At the harmonic transition-state theory on RPBE//rev-vdW-DF2 level, the reaction SiH3Cl* → SiH2Cl* + H* on Ru/Si-terminated CsCl-type RuSi(110) precovered with 14.4 Si per nm² (0.97 nm² cell) shows a log10 of the probability of reaction per surface impingement from the gas at 300 °C of -12.7.